Simulation summary

Within DFT-PBEsol, Co replacing Pt (CoPt) in Ca-Pt-In compound CaPtIn5 (P4/mmm) (substituted fraction x = 1/4) is found to have a density of states within about 0.4 eV of the Fermi energy of 0.360 states/eV per atom.